According to PBEsol, a (11-20) slab of TiMoN2 [P-6m2, no. 187] (5.2 Å film) has an avg. NN distance rNN of 1.964 angstrom, a distance between the top and bottom atomic planes of the slab of 3.760 angstrom and a smallest interatomic separation of 1.924 angstrom.